r2SCAN molecular dynamics run on α-cristobalite SiO2(101), 4.9 ≡Si–OH per nm², one impact of a neutral 25 eV Ar atom, normally incident, aimed 0.60 Å from H at height 0.1 Å and 1.31 Å from O at depth 0.3 Å, substrate temperature 0 K, depths relative to the highest substrate atom, negative above it (remark: the total energy wasn't well conserved; one trajectory, not a mean) finished: total kinetic energy of the slab atoms after 33.9 fs = 7.93 eV, total kinetic energy of the slab atoms after 42.4 fs = 8.10 eV, total kinetic energy of the slab atoms after 63.4 fs = 6.44 eV, total kinetic energy of the slab atoms after 94.3 fs = 9.09 eV, total kinetic energy of the slab atoms after 137.4 fs = 9.82 eV, total kinetic energy of the slab atoms after 218 fs = 7.26 eV